According to WC, SrInClBr2 (space group P21/m) ((001) plane strained biaxially by +2.4%, remaining dimensions unchanged) has a calculated direct gap Eg,dir of 3.041 eV.

According to MS0, Mg3BN3 (space group P4/mmm) (uniaxial [001] strain of -2.4%) has a calculated direct gap Eg,dir of 0.621 eV.

At the HISS level, Zr2AgAuZn2 (space group P-6m2) (remark: without LO-TO splitting) shows a highest Γ-point phonon frequency of 241 1/cm.

According to DD-r2SCANH, MgZrO3 (space group R-3c) has a calculated direct gap Eg,dir of 6.722 eV.

At the r²SCAN level, B2Al3As5 (space group I-4m2) shows a lowest q = 0 optical phonon frequency ν_opt (minus sign if imaginary) of 75.85 1/cm.

At the r²SCAN level, FeNiSi8 (space group Cmmm) shows a lowest q = 0 optical phonon frequency ν_opt (minus sign if imaginary) of 71.94 1/cm.

At the r²SCAN level, CaAuAgSi2 (space group F222) shows a length of lattice vector a of 6.049 Å, a b-axis lattice constant of 6.045 Å, a c-axis length of 10.32 Å, a mass density of 7.059 g cm⁻³, a mean nearest-neighbour distance of 2.593 Å and a mean interatomic distance between silicon and its 5 nearest neighbouring atoms of 2.518 Å.

At the GGA-PBEsol level, WRhO4 (space group Cmmm) shows a cell volume per atom of 10.8 Å3/atom.